oxygen vacancy (V_O) close to the interface between amorphous SiO2 and amorphous InGaZnO4, 4.1 Å into the amorphous SiO2 from interface 1, at a site bonded to 2 Si
functional: TASK
remark: one site in one model; not converged with the cell's size; the same calculation in HSE06 missed its lab check
(+2/0) charge transition level above the a-InGaZnO4 VBM: 2.17 eV